Calculations on a C atom (in a molecule with no bond to the surface; bonded to H, 2 C and Ru; C-C 1.44 to 1.52 Å, C-Ru 2.16 Å; one of 4 alike) of intact adsorbed (benzene)(1,3-cyclohexadiene)ruthenium on α-cristobalite SiO2(101) with 4.9 single silanols per nm² (coverage 0.61 per nm²) with HSE06 ΔSCF on r2SCAN+rVV10 geometries (remark: its lab check passed, but had no case like this) yield a binding energy E_b of the carbon 1s level with respect to the vacuum level of the surface without adsorbates (calibrated to one measured line) of 289.35 eV. Calculations on iPrOH adsorbed on Si(100)-(2×1), with one Cl on each dimer atom (0.85 intact molecules per nm²) with r2SCAN+rVV10 yield a net atoms-in-molecules (Bader) charge on the adsorbate of 0.00 e and a change in vacuum level on adsorption of 0.20 eV. Calculations on the gas-phase dissociation CBrI⁺ → CI⁺ + Br with ωB97M-V//ωB97X-D3(BJ) (remark: not checked against measurements) yield a reaction energy for dissociation at 0 K of 2.77 eV. With r2SCAN-D4/SMD//B3LYP-D4, we obtain for the aqueous oxidation of the Si-Si bond of SiH2(OH)-SiH2PH2 (a cluster model of phosphorus-doped silicon) by peracetic acid (reactants plus 3 explicit H2O, etchant conc. 1 M, multistep oxidative route) (remark: this method missed its lab check; in ωB97M-V/SMD it lies below a neighboring minimum, so is no barrier from that side) a first transition-state Gibbs energy referenced to infinitely separated reactants (silicon–oxygen bond formation and 2 hydrogen transfers, 25 °C) of 60.3 kJ mol⁻¹.